DFT results

Hf1 N2 Nb1 (Pmmn); HSE; electronic DOS in a window of about ±0.2 eV centered on the Fermi energy: 0.247 states/eV per atom
Mo1 Ti4 (R-3m); HSE; electronic DOS in a window of about ±0.2 eV centered on the Fermi energy: 0.608 states/eV per atom
Ni1 Sn1 Te2 (R-3m); LDA; electronic DOS in a window of about ±0.2 eV centered on the Fermi energy: 0.687 states/eV per atom; mean magnitude of the group velocity on the Fermi surface: 6.660 10⁵ m/s
In2PtAg (P4/mmm); GGA-PBEsol; electronic DOS in a window of about ±0.2 eV centered on the Fermi energy: 0.272 states/eV per atom; arithmetic mean of the Voigt and Reuss shear moduli: 17.29 GPa; Young's modulus (Voigt–Reuss–Hill average): 49.45 GPa; c$_{11}$: 153.1 GPa; c$_{12}$: 86.10 GPa; c$_{13}$: 113.0 GPa